Calculated properties

Compound & System & Method & Remark & Result \\
\hline
a-HfO2/a-InGaZn4O7 interface with a nearby oxygen vacancy & at a depth of 2.0 Å in amorphous InGaZn4O7 from interface 2, with 1 Ga, 1 In and 2 Zn nearest neighbors & DFT-HSE06 & one site in one model; shallow levels aren't counted; the defect moves or rebonds away from this site; includes a wider rearrangement of the stack; a lower structure may be missing & stable defect charge from VBM to CBM of amorphous InGaZn4O7 2 e \\
amorphous mixed oxide of indium, gallium and zinc in the atomic proportions 3:1:2 & In atom (bonded to 5 O; 3.74 Å from the defect) at an O vacancy (charge +2; the missing O was bonded to 1 In, 1 Ga and 2 Zn; nearest metals Zn at 2.3 Å, In at 2.7 Å, Zn at 2.7 Å, Ga at 2.9 Å and Ga at 3.3 Å) & DFT-r2SCAN & such values missed their lab check, which had only other elements; a learned potential made the glass & nuclear quadrupole interaction constant C_Q(¹¹⁵In) 242 MHz; electric-field-gradient (EFG) asymmetry η 0.57 \\
F-covered W(110) (3.5 F atoms per nm² on the terrace) & etch step *WOF3 + *F → WOF4(g) (the W is an adatom, and takes F from the terrace), cell area 1.13 nm² & rev-vdW-DF2//r²SCAN+rVV10 & not checked against measurements; a higher saddle may lie on the way & forward activation energy 0.97 eV; reverse activation barrier relative to an intermediate 0.21 eV; largest cumulative energy rise from any state to a later one on the reaction and desorption pathway 3.72 eV \\
bare (100) face of TiN & reaction [C6H5N]H* + WF6 → [C6H5N]WF5* + HF at a full inhibitor layer of aniline (bound by aniline → C6H6N* + ½ H2; 4.5 per nm²), less one molecule per cell,, supercell area of 1.78 nm² & optB88-vdW//r²SCAN+rVV10 & not checked against measurements; the top may be a constrained point on the way into the layer & E_TS − E(separated reactants) -0.41 eV \\
gas-phase reaction Ti(CH3)2Cp2 → Ti(CH2)Cp2 + CH4 & - & PBE0-D3(BJ) & the same calculation in ωB97M-V missed its lab check on main-group barriers & transition-state enthalpy relative to reactants at 298 K, one step 122.6 kJ mol⁻¹; transition-state entropy relative to reactants at 298 K and 1 bar, one step -18 J/(mol K) \\
wurtzite GaN with B on 6.25% of the cation sites & stress-free, one quasi-random Ga45B3N48 cell & DFT-r2SCAN & not checked against measurements & ε_⊥^S (static, E ⊥ c) 9.78; static dielectric tensor component ε_33 at fixed strain 10.83 \\
reaction of [Cr(H2O)6]³⁺ with C2H7NO in water to yield [Cr(C2H7NO)(H2O)5]³⁺ and H2O & ligand, in any protonation state: ethanolamine & PBE0-D3(BJ)/SMD//B3LYP-D4 with no outer waters & the same calculation in ωB97M-V/SMD missed its lab check; the method's mean absolute error on like measurements is 8.8 log units & log₁₀ K_bind (25 °C) 11.6 \\
gas-phase reaction [InCl2(SH)]2 → 2 InCl2(SH) & - & a collision-limit estimate on PBE0-D3(BJ) & not checked against measurements & common logarithm of an upper bound on the high-pressure-limit rate constant in s⁻¹ at 200 °C 4.2; common logarithm of an upper bound on the high-pressure-limit rate constant in s⁻¹ at 300 °C 7.1; common logarithm of an upper bound on the high-pressure-limit rate constant in s⁻¹ at 400 °C 9.0 \\
gaseous Pd(OH) & name: hydroxopalladium & ωB97X-D3(BJ) & - & distance between Pd and O 1.948 Å \\
isolated neutral V–Bi atom pair & b = 0 trajectory on the lowest electronic state found, as a function of relative translational energy & scalar-relativistic MP2 & not checked against measurements & classical turning point at 1000 eV 0.657 Å; classical turning point at 3000 eV 0.4709 Å \\
Mn diffusion along the Σ11 (113)[1-10] symmetric tilt grain boundary in fcc Cu & - & RPBE & the same calculation in r2SCAN missed its lab check & relative stability of substitutional Mn (energy above the lowest-energy Mn state there) 0.00 eV; ΔE(Mn_Cu–V_Cu) vs. the lowest-energy Mn configuration there 0.74 eV \\
unsupported (100) nanosheet comprising 8 cationic layers of t-ZrO2 (P42/nmc) & indexing cell 3.6 Å × 3.6 Å × 5.2 Å, H2O uptake of 2 per 37 Å² per side & PBEsol on r²SCAN+rVV10 geometries & the same calculation in r2SCAN+rVV10 missed its lab check; rough, as the bare film leaves this phase & total-energy change on adsorption per H2O added to the pristine slab (negative if stabilizing) -1.248 eV \\
amorphous In-Ga-Zn oxide (In:Ga:Zn = 1:1:4) & Zn atom (bonded to 4 O; 3.86 Å from the defect) at an O vacancy (charge 0; the missing O was bonded to 4 Zn; nearest metals Zn at 1.7 Å, Zn at 1.8 Å, Zn at 2.0 Å, Zn at 2.1 Å and Zn at 2.8 Å) & LAK on r²SCAN geometries & such values missed their lab check; a learned potential made the glass & nuclear quadrupole coupling constant C_Q of ⁶⁷Zn 21.8 MHz \\
amorphous HfO2 with 6.7 OH per nm² & reaction O-H* + Hf(NMe2)4 → O-Hf(NMe2)3* + HNMe2 (Hf(NMe2)4 = tetrakis(dimethylamido)hafnium) at a full inhibitor layer of 1,2,4-triazole (bound by triazole + OH* → C2H2N3* + H2O; 4.2 per nm²), less one molecule per cell,, 1.19 nm² cell, gas at 10 Pa & transition-state theory on ωB97M-V//r²SCAN+rVV10 & not checked against measurements; from a constrained structure, not a true saddle; one patch of a glass that a learned potential made; the top may be a constrained point on the way into the layer; with estimated vibrations & log₁₀ of the net reaction rate per surface site (s⁻¹) at 150 °C, side reactions ignored -1.2; log₁₀ of the net reaction rate per surface site (s⁻¹) at 250 °C, side reactions ignored -2.5; log₁₀ of the net reaction rate per surface site (s⁻¹) at 350 °C, side reactions ignored -3.3 \\
model structure 2 for the SiO2-on-Si(001) system & Si atom (bonded to 1 H at 1.50 Å, 1 O at 1.74 Å and 3 Si at 2.39 to 2.50 Å; bonded to the added H; 0.8 Å into the Si from the interface) at interstitial H (charge -1; at the interface) in a stack & r²SCAN ΔSCF on HSE06 geometries & atoms' shifts narrowly missed their lab check; one small model of the interface; the frozen core made Si's shifts 12% too large in test molecules & ΔBE(Si 2p) vs. the interior mean of defect-free Si 0.17 eV \\
one Cu atom filling a single Ru vacancy 1.3 Å beneath the Al-terminated (100) facet of RuAl & - & rev-vdW-DF2 & this method missed its lab check on pure metals & energy to replace one ruthenium atom with copper using the elemental solids as reservoirs 0.71 eV; solute segregation energy (zero at the corresponding site 4.3 Å deep, negative where this site is more stable) 0.53 eV \\